Calculations on Cr7Mo6 (R-3m) with hybrid DFT (HSE06) yield a calculated Eg of 0.00 eV.

With AM05, we obtain for neutral interstitial Mn (Mn_i) in FeMn4Ge3 (P-31m) (32-atom host supercell, chemical potentials taken from the elemental phases) (remark: doubtful: it includes the strain energy of another functional's geometry) a formation energy of 0.85 eV.

With MVS, we obtain for Sn2HfIn4O12 (P1) a strong optical absorption onset E_onset at 10 μm⁻¹ of 4.373 eV, a reflectance R at λ = 589 nm of 11.41 %, a refractive index at 589 nm of 2.020, an extinction coefficient k at 589 nm of 0.000, a refractive index at 193 nm of 2.216 and an extinction coefficient k at 193 nm of 0.532.

Calculations on N substituting for As (N_As) in SC16 GaAs (1/16 substitution) with DFT (r2SCAN) yield an a of 6.877 Å, an average distance from the dopant site to its 4 nearest neighbors of 2.058 Å and a relative variation of the volume per atom of -3.699 %.

Calculations on a (001)-oriented film of Pt3RhNb (~8 Å thick ({110} of the parent tetragonal lattice), outermost Nb replaced by V) with DFT (PBEsol) yield a density of states within about 0.2 eV of the Fermi energy of 0.937 states/eV per atom.

Calculations on Zr6N6Te2S (P-31m) with DFT (PBEsol) (remark: doubtful: the cell and its end members may not have kept one structure) yield an enthalpy of mixing ΔH_mix from the P-3m1 end members Zr2N2Te and Zr2N2S of 41.34 meV/atom.

With DFT (r2SCAN), we obtain for the (010) surface plane of BiOsSe (P21/c) (12.8-Å-thick slab) a surface energy γ of 0.98 J m⁻².

With DFT (PBEsol), we obtain for a neutral missing Zr atom (v_Zr) (15-fold site) in SnNiZr10Sb4 (C2) (32-atom host supercell, chemical potentials taken from the elemental phases) a formation energy of 2.40 eV.